Calculations on CaPt₃Si₂ (space group P6/mmm) (on the lattice of CaNi3Si2) with r2SCAN yield a D(E) averaged from about 0.2 eV below to about 0.2 eV above EF of 0.309 states/eV per atom, an arithmetic mean of the Voigt and Reuss shear moduli of 156.2 GPa, an aggregate Young's modulus Y (VRH) of 416.3 GPa, an elastic stiffness c11 of 576.1 GPa, an elastic stiffness c12 of 277.6 GPa and an elastic stiffness c13 of 327.1 GPa.
With r2SCAN, we obtain for Y₃SiN (space group Pm3̄m) a VRH Poisson's ratio of 0.224, a polycrystalline P-wave velocity of 6.220 km s⁻¹, a polycrystalline shear wave velocity of 3.709 km s⁻¹ and an elastic Debye temperature θD of 445.5 K.
With r²SCAN50, we obtain for Rb2KAg3Bi2 (space group R-3m) a calculated bandgap of 3.36 eV.
Calculations on SrMn₂N₃ (space group Cmcm) (on the lattice of BaMn2N3) with PBEsol yield a calculated bandgap of 0.00 eV.